Computed values

AgGaTe2 [R3m] | DFT (PBEsol) | near-Fermi-level density of states (DOS, window half-width ≈ 0.2 eV): 0.253 states/eV per atom | mean Fermi velocity ⟨v$_F$⟩: 3.607 10⁵ m/s
scandium indium nitride ScInN$_2$ [C2/m, monoclinic], +2.4% strain along the [001] axis, no transverse cell relaxation | hybrid DFT (HSE06) | calculated band gap: 2.45 eV
tantalum molybdenum silicide TaMoSi [Fmmm, orthorhombic] | r²SCAN+SOC | ΔE$_f$: -0.44 eV/atom
molybdenum gallium carbide Mo$_2$GaC [R3m, rhombohedral] | SevenNet-0 (machine-learned potential) | lowest q = 0 optical phonon frequency ν$_{opt}$ (minus sign if imaginary): 77.97 cm^-1